DFT results

| Crystal | Symmetry | System | Functional | Theoretical bandgap [eV] |
|---|---|---|---|---|
| SnHfS4 | P2/m, monoclinic | - | HSE06 | 0.50 |
| thallous bromide (TlBr) | - | two-dimensional structure, under an in-plane biaxial strain of +1.6% | revPBE | 3.20 |